Compound  System  Method  Remark  Result
SiF$_{2}$N(CH$_{3}$)$_{2}$_ads → SiFN(CH$_{3}$)$_{2}$_ads + F_ads on silicon-terminated TaSi$_{2}$(10-12)  -  harmonic transition-state theory on RPBE//rev-vdW-DF2  -  log₁₀ of the forward rate constant k$_{f}$ (s⁻¹) at 200 °C 0.9; log₁₀ of the forward rate constant k$_{f}$ (s⁻¹) at 300 °C 3.0; log₁₀ of the forward rate constant k$_{f}$ (s⁻¹) at 400 °C 4.5; log10 k$_{b}$ (s⁻¹ per site, unit coverages) at 300 °C 7.9
reaction Ir(acac)* + H* → Ir* + Hacac* on Ir(111)  Hacac: acetylacetone (enol), acac: acetylacetonate  harmonic transition-state theory on r2SCAN+rVV10//rev-vdW-DF2  the same calculation in rev-vdW-DF2 missed its lab check on barriers; only an estimate, as no saddle converged  log₁₀(k$_{1}$/s⁻¹), forward step, per site with θ = 1 for each adsorbed reactant, T = 200 °C -4.7; log₁₀(k$_{1}$/s⁻¹), forward step, per site with θ = 1 for each adsorbed reactant, T = 300 °C -1.5; log₁₀(k$_{1}$/s⁻¹), forward step, per site with θ = 1 for each adsorbed reactant, T = 400 °C 0.9; log10 k$_{b}$ (s⁻¹ per site, unit coverages) at 300 °C 6.0